Computed values

Calculations on the (110) surface of HfTi2Pt4Sb4 (I-42m) (ending in HfPt2Sb2 over Pt) with DFT-r2SCAN yield an electron work function of 4.33 eV. Calculations on the (001) surface plane of ZnMnCrS$_{4}$ (Imma) (top layer Zn, then 2 S) with DFT-r2SCAN yield an electron work function of 5.23 eV.